CuLaRhY(110) (No. 216), d_slab = 4.9 Å / PBEsol (remark: doubtful) / density of states within about 0.2 eV of the Fermi energy 0.851 states/eV per atom
Ag₃Al₂La (No. 191), Pb incorporated on the Al sublattice (Pb_{Al}), site fraction 1/12 / PET-OMat-S (machine-learned potential) / substitution energy E_sub 0.93 eV
SrRhGe2Si (I4mm), neutral Sr vacancy, 45-atom cell, from the pure elements / r2SCAN+SOC (remark: doubtful: it includes the strain energy of another functional's geometry) / formation energy 3.95 eV
EuFSbZn (No. 129) / r2SCAN (remark: doubtful: it includes the strain energy of another functional's geometry) / ΔEf -1.92 eV atom⁻¹